First-principles data

With TM, we obtain for Al$_2$PN (P4/mmm) (remark: doubtful: the cell and its end members may not have kept one structure) an energy of mixing from AlN and AlP in the Fm-3m structure of 607.3 meV/atom.